DFT results

At the DFT-r2SCAN level, Zn<sub>2</sub>CsAs<sub>2</sub> (I4/mmm) shows a resistivity at 300 K of a square wire 8 nm wide in r2SCAN of 33.4 μΩ cm.
According to DFT-r2SCAN, CsY4BiTe4 (R-3m) has a resistivity at 300 K of a square wire 8 nm wide in r2SCAN of 60.6 μΩ cm.